Computed values

Sr5Ti2N6 in C2/c, no. 15, Li-on-Sr substitution, 8f position, fractional coordinates 0.04, 0.24, 0.0, synthesis conditions most favouring the defect by r2SCAN with HSE06 band edges (remark: further charges may be stable) → formation energy (charge 0, Fermi level at VBM) 2.52 eV, formation energy (charge -1, Fermi level at VBM) 2.97 eV
ordered Fe3Ge0.5Si0.5(100) surface in P4/mmm, no. 123, outermost layer Fe3Si, subsurface Fe3Ge and, on the other side, outermost layer Fe3Ge, subsurface Fe3Si by DFT (r2SCAN) → surface energy averaged over both terminations 1.82 J m-2, mean tensile surface stress averaged over in-plane directions 1.9 N/m